HSE06 predicts that neutral Vac_Sr (12-fold site) in Sr3Pd4Sb4 (Immm, no. 71) (calculated in a cell of 33 atoms) has an electronic DOS in a window of about ±0.4 eV centered on the Fermi energy of 0.418 states/eV per atom.
mBEEF gives a neutral Al-on-Sb antisite (6-fold site) in In5AlAs3Sb3 (Amm2) (24-atom cell) an electronic DOS in a window of about ±0.4 eV centered on the Fermi energy of 0.384 states/eV per atom.
r²SCAN gives Hf2NbPd9 (P4/mmm) an electronic DOS in a window of about ±0.4 eV centered on the Fermi energy of 0.729 states/eV per atom.
HSE06 gives a neutral Y vacancy in YRuIn3 (Pm-3m) (30-atom cell) an electronic DOS in a window of about ±0.4 eV centered on the Fermi energy of 0.385 states/eV per atom.
HSE06 predicts that Cu3NiAl4 (P4/mmm) has an electronic DOS in a window of about ±0.4 eV centered on the Fermi energy of 0.126 states/eV per atom and a frequency of the highest optical mode at Γ in the computed cell of 351.5 1/cm.
PBEsol gives Mn_Sc (14-fold site) in Sc5Ge3 (Fmmm, no. 69) (1 of 20 replaced) an electronic DOS in a window of about ±0.4 eV centered on the Fermi energy of 1.107 states/eV per atom, a near-EF spin polarization of -6.74 %, a total magnetization of the cell of 2.874 μB and a largest on-site spin moment of 2.975 μB.
HSE06 gives neutral Vac_Ce (21-fold site) in CeNiB4 (I4/mmm, no. 139) (calculated in a cell of 24 atoms) an electronic DOS in a window of about ±0.4 eV centered on the Fermi energy of 0.397 states/eV per atom.
r²SCAN predicts that a neutral Ir-on-Cu antisite in Ir3Cu (P4/mmm) (32-atom cell) has an electronic DOS in a window of about ±0.4 eV centered on the Fermi energy of 0.845 states/eV per atom.
r²SCAN predicts that Ti_V (8-fold site) in V5W4 (I4/mmm, no. 139) (1 of 15 replaced) has an electronic DOS in a window of about ±0.4 eV centered on the Fermi energy of 1.040 states/eV per atom.
r²SCAN predicts that Bi_Sb (10-fold site) in Ni5Sb2 (P-1, no. 2) (1 of 8 replaced) has an electronic DOS in a window of about ±0.4 eV centered on the Fermi energy of 0.736 states/eV per atom.
optB88-vdW gives Pb_Zr in ZrTi2N3 (P-3m1, no. 164) (1 of 8 replaced) an electronic DOS in a window of about ±0.4 eV centered on the Fermi energy of 0.400 states/eV per atom.
r²SCAN predicts that La2ScAg (P4mm, no. 99) has an electronic DOS in a window of about ±0.4 eV centered on the Fermi energy of 1.338 states/eV per atom.